Computed values

ZrTiGe (P-62m) (pressure: 10 GPa) was studied in DFT (r2SCAN), where its mean atomic volume equals 17 Å³/atom.